Calculated properties

At the r2SCAN+rVV10 for the defects, against the other code's G0W0 band edges level, KYCd2Te4 (P-3m1) shows a p-type doping limit above the G0W0 VBM of 0.58 eV and a depth of the n-type pinning level below the G₀W₀ quasiparticle CBM of 0.09 eV.